Calculated properties

compound  functional  d(O_ads–Ir_surf), shortest [Å]  d(C_ads–Ir_surf), shortest [Å]  r_max(O–C), adsorbate-internal bonds [Å]  length of the longest C-C bond within the adsorbed species [Å]  C–F bond length in the adsorbate [Å]
CF3C(O)CCOH adsorbate on Ir(211)  rev-vdW-DF2  2.20  2.07  1.36  1.55  1.35